Calculated properties

## bare TiN(100), reaction InMe3 → InMe2* + Me* (InMe3 = trimethylindium) at a full inhibitor layer of butanethiol (bound by BuSH → C4H9S* + ½ H2; 5.6 per nm²), less one molecule per cell,, 1.78 nm² cell, gas at 10 Pa
transition-state theory on optB88-vdW//r2SCAN+rVV10 results
remark: not checked against measurements; from a constrained structure, not a true saddle; its electronic state is in doubt; other bonds change too; the inhibitors move aside, over an unknown barrier; the product can fall back, so it assumes a further step that takes 1 s; the reference layer relaxed to a lower form; the top may be a constrained point on the way into the layer; with estimated vibrations
log10 of the net rate per site in s⁻¹, ignoring competing reactions (150 °C): -16.6
log10 of the net rate per site in s⁻¹, ignoring competing reactions (250 °C): -16.1
log10 of the net rate per site in s⁻¹, ignoring competing reactions (350 °C): -15.8

## clean tungsten (110) surface, reaction MoOCl4 → MoOCl3* + Cl* at a full inhibitor layer of aniline (bound by aniline → C6H6N* + ½ H2; 2.7 per nm²), less one molecule per cell,, 1.48 nm² cell, gas at 10 Pa
transition-state theory on rev-vdW-DF2//r2SCAN+rVV10 results
remark: not checked against measurements; from a constrained structure, not a true saddle; its electronic state is in doubt; the product can fall back, so it assumes a further step that takes 1 s; with estimated vibrations
log10 of the net rate per site in s⁻¹, ignoring competing reactions (250 °C): -0.5
log10 of the net rate per site in s⁻¹, ignoring competing reactions (400 °C): -0.4
log10 of the net rate per site in s⁻¹, ignoring competing reactions (550 °C): -0.3

## clean copper (111) surface, reaction Cu(dmap)2 → Cu(dmap)* + dmap* (Cu(dmap)2 = bis(1-dimethylamino-2-propoxo)copper), 1.48 nm² cell
r2SCAN+rVV10 results
remark: not checked against measurements
reaction energy (from the separated reactants to the adsorbed products, with the surface annealed): -3.13 eV

## amorphous Al2O3 with 7.2 OH per 100 Å² of surface, tris(acetylacetonato)ruthenium adsorbed, 2.22 nm² cell, gas at 10 Pa
transition-state theory on HSE06-D3(BJ)//r2SCAN+rVV10 results
remark: not checked against measurements; a lower, reacted state exists; one patch of a glass that a learned potential made; the slab has a lower form
log10 of the equilibrium fractional coverage by the intact molecule, ignoring reactions (250 °C): -1.9